r²SCAN gives AlPS₃Se (P1, #1) a minimum optical phonon frequency ω_min at the Γ point (imaginary modes negative) of 82.82 cm⁻¹, a mean clamped-ion dielectric constant of 4.993 and a polarization-averaged long-wavelength refractive index of 2.235.
PBEsol gives Ba₄SeTe₃ (Pmmm, #47) a minimum optical phonon frequency ω_min at the Γ point (imaginary modes negative) of 42.00 cm⁻¹, a mean clamped-ion dielectric constant of 6.097, a direction-averaged lattice contribution to the thermal conductivity at 300 K of 3.731 W/(m K), an average lattice thermal conductivity of the isotopically pure crystal at 300 K of 3.779 W/(m K) and a polarization-averaged long-wavelength refractive index of 2.469.
r²SCAN+SOC predicts that Zr₂S (P6₃/mmc, #194) (+0.75% uniaxial strain along [0001]) has a volume per atom of 20.5 Å³/atom.
r²SCAN gives Sc₄LiMg (P-1, #2) (remark: doubtful: the cells may differ in a second way, such as a distortion that only some of them made, so their differences needn't come from the stated change) a D(E) averaged from about 0.4 eV below to about 0.4 eV above EF of 1.154 states/eV per atom, a max. Γ phonon freq. (computed cell) of 358.8 cm⁻¹ and an E_mix (ref. Sc₂Mg and Sc₂Li, both Cmcm) of -2.317 meV per atom.
SevenNet-l3i5 (machine-learned potential) predicts that RuNiCuAl2 (I4mm) (+2.4% uniaxial strain along [110], other dimensions held) has a strain energy per atom of 5.952 meV per atom and a stress along the uniaxial loading direction (positive for tension) of 6.087 GPa.
BEEF-vdW predicts that Ra2YSbO6 (Fm-3m) has a Debye characteristic temperature from elastic data of 413.3 K.
OFR2 predicts that ZrPt₅As (P4/mmm, #123) has an E_f of -0.72 eV atom⁻¹.
HSE06 gives LiBaOH (P4/nmm, #129) a calculated minimum direct energy gap of 3.341 eV.
PBEsol predicts that Sc2TiSnO7 (Cm) has a volume per atom of 13.7 Å³/atom.
HSE06+D3 predicts that Y₂CBr₂ (R-3m, #166) has a calculated E_gap of 1.63 eV.
TASK gives wurtzite CdSe (P63mc) a calculated E_gap of 2.05 eV. When CdSe (P63mc) is measured, the band gap is 1.8 eV (hexagonal).
MACE-MPA-0 (machine-learned potential) predicts that SrScAu2Ga2 (P-3m1) (on the lattice of SrYAu2Ga2) has a minimum optical phonon frequency ω_min at the Γ point (imaginary modes negative) of 48.23 cm⁻¹.